First-principles data

Q: What does revPBE+D3(BJ) give for AlIn3Sb3As (R3m) (remark: doubtful: it includes the strain energy of another functional's geometry)?
A: The mixing energy relative to In4Sb3As and Al4Sb3As in the P-43m structure is 6.222 meV/atom.